First-principles data

r2SCAN gives HfSiC2 (P-4m2) (-1% biaxial strain in the (001) plane) a strain perpendicular to the (001) plane of 0.870 %.

PBEsol predicts that BaCu2S2 (I4/mmm) (-1.5% biaxial strain in the (001) plane) (remark: doubtful) has a strain perpendicular to the (001) plane of 1.307 %.

PBEsol predicts that tetragonal GeHf$_2$ (I4/mcm, #140) (-0.75% biaxial strain in the (001) plane) has a strain perpendicular to the (001) plane of 0.432 %.

PBEsol predicts that tetragonal B$_2$GaN$_2$P (I$\bar{4}$m2, #119) (+2.4% biaxial strain in the (001) plane) has a strain perpendicular to the (001) plane of -1.586 %.

PBEsol gives D022 TiAl3 (I4/mmm) (+1.5% biaxial strain in the (001) plane) a strain perpendicular to the (001) plane of -0.624 %.

PBEsol gives Ga2AlBN4 (P-42m) (+0.75% biaxial strain in the (001) plane) a strain perpendicular to the (001) plane of -0.761 %.

PBEsol predicts that tetragonal AsNbSi (P4/nmm, #129) (-1% biaxial strain in the (001) plane) has a strain perpendicular to the (001) plane of 0.517 %.

r2SCAN gives tetragonal As$_2$BGa (P$\bar{4}$m2, #115) (+2.4% biaxial strain in the (001) plane) a strain perpendicular to the (001) plane of -1.535 %.

PBEsol predicts that phi-AgIn$_2$ (I4/mcm, #140) (-1% biaxial strain in the (001) plane) has a strain perpendicular to the (001) plane of 0.694 %.

PBEsol gives tetragonal ordered AlP$_{0.5}$As$_{0.5}$ (P$\bar{4}$m2, #115) (+4.5% biaxial strain in the (001) plane) a strain perpendicular to the (001) plane of -4.887 %.

PBEsol gives tetragonal GaN$_2$Y (P$\bar{4}$m2, #115) (-3% biaxial strain in the (001) plane) a strain perpendicular to the (001) plane of 3.808 %.

PBEsol gives tetragonal ordered Mg$_{0.5}$Cd$_{0.5}$S (P$\bar{4}$m2, #115) (+3% biaxial strain in the (001) plane) a strain perpendicular to the (001) plane of -4.813 %.

PBEsol gives LiInO2 (I41/amd) (+1% biaxial strain in the (001) plane) a strain perpendicular to the (001) plane of -1.484 %.

PBEsol predicts that RuO2 (P42/mnm) (+3% biaxial strain in the (001) plane) has a strain perpendicular to the (001) plane of -2.460 %.

PBEsol gives NbGa3 (I4/mmm) (-1.5% biaxial strain in the (001) plane) a strain perpendicular to the (001) plane of 0.630 %.